Crystal & Symmetry & System & expt. & Functional & Result \\
\hline
ZnMo2W3Hf2 & P4/mmm, tetragonal & - & - & r2SCAN & formation enthalpy -0.09 eV atom⁻¹ \\
ScCoIn2 & Fm-3m & - & - & r2SCAN & atomic volume 18.7 A^3/atom \\
FeCoBa4N4 & P-1, triclinic & - & - & r2SCAN & atomic volume 21.9 A^3/atom \\
FeMnSi2(111) & P2_1, monoclinic & - & - & r2SCAN & surface formation energy 2.02 J m⁻² \\
ScFeZn2O5 & Pnma, orthorhombic & - & - & r²SCAN+U & formation enthalpy -2.32 eV atom⁻¹ \\
alpha-MoMnO4(010) & C2/m, monoclinic & - & - & r2SCAN & surface formation energy 0.36 J m⁻² \\
In7Ge3 & P-3m1, trigonal & - & - & r2SCAN & theoretical band gap 0.00 eV \\
PbCa2Te3 & Immm, orthorhombic & - & - & r²SCAN+rVV10 & crystal density 5.64 g/cm^3; energy above the lowest-energy combination of other phases 15 meV per atom; crystal binding energy relative to isolated atoms 3.94 eV atom⁻¹ \\
LiGeTe2 & P2/m, monoclinic & - & - & r²SCAN+rVV10 & atomic volume 28.1 A^3/atom \\
Bi4Ni3Th3 & R3m, rhombohedral & - & - & r2SCAN & atomic volume 28.1 A^3/atom \\
VSbO3 & Pnma, orthorhombic & - & - & r²SCAN+U & maximum atomic magnetic moment μ_max 1.59 μB; saturation magnetic polarisation J_s 0.40 T; energy gain of the FM state over the most stable alternative spin configuration 1 meV per magnetic atom \\
ScF3 & P2221 & - & - & DD-r²SCANH & theoretical band gap 11.16 eV \\
Al2CuNiCo2Zr2 & P-4m2, tetragonal & spin polarization neglected & - & r2SCAN & crystal density 7.03 g/cm^3; crystal binding energy relative to isolated atoms 5.00 eV atom⁻¹; density of states at the Fermi energy 0.93 per eV per atom \\
Co2YLuC2 & P-4m2, tetragonal & - & - & r2SCAN & magnetic moment 0.00 μB/atom \\
Bi2AuTh4As(100) & P4/mmm, tetragonal & - & - & r²SCAN+rVV10 & surface formation energy 0.98 J m⁻² \\
In2Cu & Pnma, orthorhombic & spin polarization neglected & - & r2SCAN & formation enthalpy 0.05 eV atom⁻¹ \\
AgNi3As3 & P3m1, trigonal & - & - & r²SCAN+rVV10 & crystal density 7.99 g/cm^3; energy above the lowest-energy combination of other phases 165 meV per atom; crystal binding energy relative to isolated atoms 3.98 eV atom⁻¹; density of states at the Fermi energy 0.48 per eV per atom \\
Mn2Ni10Li3O16 & P222_1, orthorhombic & - & - & r²SCAN+U & magnetic moment 0.00 μB/atom \\
ScAuMgSiS4 & P1, triclinic & - & - & r²SCAN+rVV10 & crystal density 4.34 g/cm^3; energy above the lowest-energy combination of other phases 82 meV per atom; density of states at the Fermi energy 0.01 per eV per atom \\
TaF5 & I4/m, tetragonal & spin polarization neglected & TaF5 (monoclinic, C2/m): density = 5.19 g/cm³ (calculated from X-ray cell) & r2SCAN & crystal density 5.42 g/cm^3; crystal binding energy relative to isolated atoms 5.46 eV atom⁻¹ \\
Ir2S3 & Pbcn, orthorhombic & spin polarization neglected & - & r²SCAN+rVV10 & atomic volume 15.7 A^3/atom \\
VN2O7 & P2_1/c, monoclinic & - & - & r²SCAN+U+rVV10 & crystal density 2.47 g/cm^3; energy above the lowest-energy combination of other phases 19 meV per atom \\
Sn3InAuCs4 & Cc, monoclinic & - & - & HSE06 & theoretical direct gap E_g^dir 0.87 eV; theoretical E_g (with SOC) 0.81 eV \\
Be4Ga2Ge3SiN10 & C2 & - & - & r²SCANh & theoretical band gap 4.26 eV \\